Computed values

In–W pair (neutral atoms, isolated), lowest-energy state found, zero impact parameter, as a function of c.m. collision energy
functional: scalar-relativistic Hartree-Fock
remark: not checked against measurements; lacks spin-orbit coupling, which matters here
distance of closest approach (at 1 eV): 2.373 Å
distance of closest approach (at 3 eV): 2.159 Å
distance of closest approach (at 10 eV): 1.862 Å
distance of closest approach (at 30 eV): 1.567 Å
distance of closest approach (at 100 eV): 1.249 Å

clean, distorted cubic TaN(100) surface, surface Ta atom (bonded to 5 N, and to Cl of the adsorbate; 0.6 Å below the adsorbate-free surface's top heavy atom) beside reacted ClF3 (split into Cl (on Ta) and 3 × F (on Ta)), θ = 0.65 nm⁻²
functional: r2SCAN on r2SCAN+rVV10 geometries
remark: the thin slab distorts; the surface is metastable, as it has a lower form; other products may be lower
Bader charge of Ta (ground state): 2.09 e
Bader charge of Ta (with the core hole, counting its charge): 1.58 e

Ag adatom on free-standing single-layer 1H-MoS2 with a 21.8° tilt boundary of 5- and 7-fold rings containing Mo-Mo bonds
functional: RPBE on r2SCAN+rVV10 geometries
remark: the same calculation in r2SCAN+rVV10 missed its lab check
binding energy (at its deepest site, against the free atom, positive if bound): 1.33 eV
energy relative to the free atom (at the transition state for passing through): 1.74 eV
energy relative to an adatom on the pristine sheet (at its deepest site): -1.18 eV
energy relative to an adatom on the pristine sheet (at the transition state for passing through): 1.89 eV

amorphous SiO2 with 4.1 OH per nm², surface O atom (bonded to Si, and to Xe of the adsorbate; accepting an H bond from O; 0.7 Å below the adsorbate-free surface's top heavy atom) beside reacted XeF2 (split into FXe (on O) and F (on Si)), coverage 0.69 per nm²
functional: PBEsol ΔSCF on r2SCAN+rVV10 geometries
remark: its lab check passed, but had no case like this; one small patch, and a learned potential made the glass; the surface is metastable, as it has a lower form; other products may be lower
core-level O 1s binding energy (from the vacuum level of the adsorbate-free surface, calibrated to one measured line): 537.42 eV
core-level O 1s binding-energy shift (relative to the substrate's own line): -0.74 eV

the aqueous oxidation of the Ge-Si bond of Ge(SiH3)(OH)2-SiH3 (a cluster model of SiGe) by HO2⁻, 4 further explicit waters, etchant at 1 mol/L, multistep oxidation
functional: ωB97M-V/SMD//B3LYP-D4
remark: this method missed its lab check
Gibbs energy of the reactant complex relative to the separated reactants (25 °C): 8.3 kJ/mol
Gibbs energy of the first transition state relative to the separated reactants (Si-O forms, 25 °C): 17.0 kJ/mol
Gibbs energy of the intermediate relative to the separated reactants (with the bond whole, 25 °C): 7.5 kJ/mol
Gibbs energy of the second transition state relative to the separated reactants (Ge-O forms, Ge-Si breaks, O-O breaks and H transfer, 25 °C): 17.3 kJ/mol
Gibbs energy of the product complex relative to the separated reactants (25 °C): -461.4 kJ/mol

clean TiN(100), reaction Mo(PhEt)2 → C16H19Mo* + H* (by C-H scission, on the surface's metal atoms; Mo(PhEt)2 = bis(ethylbenzene)molybdenum) at a full inhibitor layer of butanethiol (bound by BuSH → C4H9S* + ½ H2; 5.6 per nm²), less one molecule per cell,, 1.78 nm² surface unit cell, gas-phase pressure of 10 Pa
functional: transition-state theory on r2SCAN+rVV10
remark: not checked against measurements; a structure isn't fully relaxed; from a constrained structure, not a true saddle; its electronic state is in doubt; the final products' energy is unknown; the reference layer relaxed to a lower form; with estimated vibrations
log10 of the net rate per site in s⁻¹, ignoring competing reactions (150 °C): -34.5
log10 of the net rate per site in s⁻¹, ignoring competing reactions (250 °C): -28.2
log10 of the net rate per site in s⁻¹, ignoring competing reactions (350 °C): -24.0

gas-phase reaction SiF2(CH3)2 → SiF2(CH2)(CH3) + H
functional: ωB97M(2)//PBE0-D3(BJ)
remark: not checked against measurements
reaction enthalpy at 298 K: 431.5 kJ/mol

a-InZnO (In:Zn = 2:1), O atom (bonded to 2 In and 2 Zn; 2.48 Å from the defect) at an O vacancy holding two H (charge 0; as two H on metals; the missing O was bonded to 4 In; nearest metals In at 2.1 Å, In at 2.2 Å, In at 2.7 Å, In at 3.0 Å and In at 3.5 Å)
functional: r2SCAN
remark: such values missed their lab check; a learned potential made the glass; the structure isn't a minimum in HSE06
quadrupole coupling C_Q of ¹⁷O: -2.76 MHz
field-gradient asymmetry η: 0.39

Si(100)-(2×1):H with one H on each dimer atom, etch step (*O)2(*SiH)SiH + HCl(g) → (*O)2SiHCl + *SiH2 (HCl breaking the Si-Si dimer bond; O inserted in two of its back bonds), 1.18 nm² supercell
functional: transition-state theory on ωB97M-V//r2SCAN+rVV10
remark: r2SCAN+rVV10 missed its lab check on barriers
log10 of the rate of crossing the barrier in s⁻¹ (from the gas at 1 Torr, per free site, 25 °C): -18.6
log10 of the rate of crossing the barrier in s⁻¹ (from the gas at 1 Torr, per free site, 250 °C): -9.3
log10 of the rate of crossing the barrier in s⁻¹ (from the gas at 1 Torr, per free site, 600 °C): -4.2
log10 of the rate constant of crossing the barrier in s⁻¹ (from the adsorbed state, 25 °C): -11.4

BF2 adsorbed on Ir(111)
functional: rev-vdW-DF2
net Bader charge on the adsorbate: 0.08 e
work function change on adsorption (one adsorbate per 1.03 nm²): 0.31 eV
highest harmonic wavenumber of the adsorbate: 1248 cm-1

antipolar orthorhombic (Pbca) ZrO2 where Nb fills 12.5% and charge-compensating vacancies fill 3.12% of the cation sites, fully relaxed, single Zr27Nb4O64 SQS
functional: r2SCAN+rVV10
mean Bader charge of Nb: 2.86 e
mean Bader charge of Zr: 2.69 e
mean Bader charge of O: -1.31 e

amorphous InGaZnO4, reaction Ga-O + HF → Ga-F + H-O of one molecule with one Ga-O bond, at one 1.9 Å bond picked as typical, with the attacked Ga bonded to 5 O, and the leaving O to 1 Ga and 3 In at angles of 95°, 97° and 134° to the bond
functional: PBE0-D3(BJ) on r2SCAN+rVV10 geometries
remark: a learned potential made the glass
calculated gap of the cell at Γ (before the molecule comes): 3.34 eV